DFT results

* Au1 Ru3 Y2 (R-3m): r2SCAN density 10.26 g/cm³, mean distance to the nearest neighbour 2.809 Å, lattice constant a 5.280 Å, lattice constant c 13.64 Å, mean distance from the Au site to its 6 nearest neighbours 2.737 Å
* Cu4 La2 Mg4 Nd1 (Immm): PBEsol density 5.388 g/cm³, mean distance to the nearest neighbour 2.772 Å, lattice constant a 3.907 Å, lattice constant b 8.177 Å, lattice constant c 14.92 Å, mean distance from the Cu site to its 9 nearest neighbours 2.956 Å
* Cr1 Ni3 S4 (P-43m): r2SCAN density 4.273 g/cm³, mean distance to the nearest neighbour 2.179 Å, lattice constant a 5.174 Å, mean distance from the Cr site to its 4 nearest neighbours 2.158 Å
* Ir2 Ni1 Os1 Ta2 Zn2 (C2): PBEsol density 16.34 g/cm³, mean distance to the nearest neighbour 2.642 Å, lattice constant a 5.756 Å, lattice constant b 17.21 Å, lattice constant c 6.930 Å, β of the conventional cell 90.00 °
* Ti4PdCu (P4/mmm): r2SCAN density 6.392 g/cm³, mean distance to the nearest neighbour 2.738 Å, lattice constant a 2.926 Å, lattice constant c 10.97 Å, mean distance from the Ti site to its 13 nearest neighbours 2.879 Å
* Fe5 Ni3 Pt1 Zn1 (P4mm): PBEsol density 10.24 g/cm³, mean distance to the nearest neighbour 2.501 Å, lattice constant a 2.554 Å, lattice constant c 17.80 Å, mean distance from the Zn site to its 12 nearest neighbours 2.576 Å
* Ni5Pd (P4/mmm): r2SCAN density 9.756 g/cm³, mean distance to the nearest neighbour 2.462 Å, lattice constant a 2.549 Å, lattice constant c 10.47 Å, mean distance from the Ni site to its 12 nearest neighbours 2.507 Å
* Pb1 Pd1 Ti1 (F-43m): r2SCAN density 9.717 g/cm³, mean distance to the nearest neighbour 2.717 Å, lattice constant a 6.275 Å, mean distance from the Pd site to its 8 nearest neighbours 2.717 Å
* C10H10F6BrN2P (C2/m): HSE06+D3 density 1.793 g/cm³, mean distance to the nearest neighbour 1.255 Å, lattice constant a 13.14 Å, lattice constant b 6.643 Å, lattice constant c 8.364 Å, β of the conventional cell 103.6 °
* C10H10Cl2ZnN6O2 (P-1): HSE06+D3 density 1.983 g/cm³, mean distance to the nearest neighbour 1.262 Å, lattice constant a 3.590 Å, lattice constant b 6.564 Å, lattice constant c 14.04 Å, mean distance from the Zn site to its 6 nearest neighbours 2.386 Å
* Fe13 Ge3 (Pm-3m), (001) biaxial strain, ε = +0.75%: PBEsol density 8.756 g/cm³, mean distance to the nearest neighbour 2.429 Å, shortest distance from Fe to its first shell of neighbours 2.418 Å, longest distance from Fe to its first shell of neighbours 2.463 Å, strain normal to the (001) plane -1.014 %
* Pb2FeH6 (Fm-3m): HSE06 density 8.043 g/cm³, mean distance to the nearest neighbour 1.838 Å, lattice constant a 7.327 Å, mean distance from the Pb site to its 12 nearest neighbours 2.599 Å
* Cl1 Lu1 Se1 (Pmmn): r2SCAN+D3(BJ) density 5.915 g/cm³, mean distance to the nearest neighbour 2.659 Å, lattice constant a 3.924 Å, lattice constant b 5.515 Å, lattice constant c 7.507 Å, mean distance from the Lu site to its 6 nearest neighbours 2.727 Å
* Cd6HgSe7 (R3m): r2SCAN density 5.836 g/cm³, mean distance to the nearest neighbour 2.660 Å, lattice constant a 4.347 Å, lattice constant c 74.47 Å, mean distance from the Se site to its 4 nearest neighbours 2.661 Å
* As1 Ga4 N2 P1 (P3m1), P3m1 ordered phase, 30% dissimilar pairs: r2SCAN density 5.304 g/cm³, mean distance to the nearest neighbour 2.089 Å, lattice constant a 3.557 Å, lattice constant c 23.59 Å
* VAu3 (I4/mmm): r2SCAN (remark: not the ground state) density 15.73 g/cm³, mean distance to the nearest neighbour 2.864 Å, lattice constant a 4.134 Å, lattice constant c 7.927 Å, mean distance from the Au site to its 12 nearest neighbours 2.883 Å
* LaCo12 (I4/mmm): r2SCAN density 8.660 g/cm³, mean distance to the nearest neighbour 2.387 Å, lattice constant a 8.382 Å, lattice constant c 4.618 Å, mean distance from the Co site to its first shell of neighbours 2.532 Å
* NaHSe (sodium hydroselenide) (P21/m): PBEsol density 3.033 g/cm³, mean distance to the nearest neighbour 1.879 Å, lattice constant c 6.089 Å, mean distance from the Na site to its 10 nearest neighbours 2.976 Å
* Cs2 Na2 Se4 Zr1 (C222): HSE06 density 3.429 g/cm³, mean distance to the nearest neighbour 2.900 Å, lattice constant a 6.909 Å, lattice constant b 14.65 Å, lattice constant c 6.881 Å, mean distance from the Na site to its 4 nearest neighbours 2.889 Å
* La1 Mg2 Y1 (Fm-3m): PBEsol density 4.072 g/cm³, mean distance to the nearest neighbour 3.320 Å, lattice constant a 7.668 Å, mean distance from the Y site to its 8 nearest neighbours 3.320 Å
* Ir1 Si1 Zr1 (P-62m): r2SCAN density 10.80 g/cm³, mean distance to the nearest neighbour 2.576 Å, lattice constant a 6.459 Å, lattice constant c 3.976 Å, mean distance from the Ir site to its 12 nearest neighbours 2.819 Å
* Co4 Ni3 Pd1 (P2/m): PBEsol density 9.778 g/cm³, mean distance to the nearest neighbour 2.443 Å, lattice constant a 4.347 Å, lattice constant b 2.498 Å, lattice constant c 8.231 Å, β of the conventional cell 99.99 °
* Co1 K2 Pd2 S4 (Fmmm), AFM, alternating (001) planes: PBEsol density 3.991 g/cm³, mean distance to the nearest neighbour 2.481 Å
* Cd5 Hf4 Zn2 (P2/m): r2SCAN density 10.71 g/cm³, mean distance to the nearest neighbour 2.796 Å, lattice constant a 7.450 Å, lattice constant b 3.063 Å, lattice constant c 9.581 Å, β of the conventional cell 93.58 °